First-principles data

Compound & Case & Theory & Remark & A_iso(⁶⁹Ga) [MHz] & Anisotropic part (A∥ − a_iso)/2 of the ⁶⁹Ga hyperfine interaction [MHz] \\
\hline
gallium nitride (GaN) & substitutional phosphorus on the nitrogen site adjacent to substitutional magnesium on the gallium site, charge 0, spin 1/2, about C3v symmetry, nucleus: Ga with 3 N at 1.92 to 1.95 Å and 1 P at 2.23 Å, 2.23 Å from the atom with the most spin, mean of 3 alike & PBEsol on HSE06 geometries & the isotropic part lacks core polarization & -28.8 & 2.94 \\
beta-gallium oxide & substitutional magnesium on the gallium site adjacent to substitutional chlorine on the oxygen site, charge +1, spin 1/2, on the O site with 3 Ga at a mean 1.91 Å and the Ga site with 6 O at a mean 2.00 Å, about C1 symmetry, nucleus: Ga with 6 O at 1.93 to 2.09 Å, 2.09 Å from the atom with the most spin & r2SCAN on HSE06 geometries & the isotropic part lacks core polarization; in a test radical the isotropic part was over 25% off the all-electron value & -42.7 & -0.65 \\